At the TPSS level, Hf3W3BiSb in R3, #146 shows a DOS within ~0.4 eV of EF of 0.568 states/eV per atom. According to revPBE, the (11-20) facet of SrLaGe4 in P6/mmm, #191 (film 8.7 angstroms in thickness) has a DOS within ~0.2 eV of EF of 0.484 states/eV per atom. At the PET-OMAD-S (machine-learned potential) level, neutral antisite carbon on the nitrogen sublattice (site 2 of 2) in Ti5CN4 in C2/m, #12 (vs. pure elements, 30 atoms/cell) shows an E_f of 1.84 eV. At the r²SCAN level, the (11-20) facet of ordered Cd0.5Hg0.5Te in R3m, #160 (film 9.4 angstroms in thickness) shows an average distance from each atom to its closest neighbor of 2.784 angstrom, a z_max − z_min of the slab's atomic positions of 7.535 angstrom and a minimum interatomic distance of 2.775 angstrom.